Compound & Space group & System & Theory & Remark & Result \\
\hline
Ge$_9$C & R3m & Al-on-Ge substitution (site 8 of 9), on 1 of 36 sublattice sites & PET-MAD-S 1.6 (machine-learned potential) & - & substitutional energy -0.1 eV \\
MgSc2SnO6 & - & (10-10) film, about 9 Å thick (on the ordered crystal's own axes), with Al for the outermost Sc & GGA-PBEsol & - & ionisation energy 5.9 eV \\
LiNbO3-type ZnSnO$_3$ & R3c & - & SevenNet-l3i5+D3(BJ) (machine-learned potential) & - & elastic stiffness constant C$_{44}$ 65.91 GPa; polycrystalline Poisson's ratio ν (Hill average) 0.318; longitudinal wave speed c$_L$ in a polycrystal 6.296 km s⁻¹; speed of sound (shear waves, polycrystal) 3.253 km s⁻¹; Debye temperature from elastic constants 480.1 K \\
BaIn$_2$O$_4$ & P2$_1$/m & - & GGA-PBEsol & - & ΔE$_f$ -2.0 eV atom⁻¹ \\
LaBiIn2O6 & Pmn21 & - & MACE-MPA-0 (machine-learned potential) & - & maximum phonon frequency at Γ (simulation cell) 550.9 1/cm; ΔH$_{mix}$ relative to BiInO$_3$ (Pnma) and LaInO$_3$ (Pnma) 1.636 meV atom⁻¹ \\
Mn$_3$Fe$_4$ & R3 & Pt-on-Fe substitution (site 2 of 2), on 1 of 20 sublattice sites & r²SCAN & doubtful: two programs disagree under PBEsol & average DOS within approximately ±0.4 eV of the Fermi level 0.798 states/eV per atom; spin polarization near the Fermi level -32.75 %; net μ$_{spin}$ per cell 58.2 μB \\
Mn$_3$N$_2$ & P4/mmm & Ge-on-Mn substitution (5-fold site), on 1 of 24 sublattice sites & r²SCAN & - & substitutional energy 3.2 eV \\
CrNi$_4$ & I4/m & - & MEAM (force field) & - & cell volume per atom 11 Å³/atom \\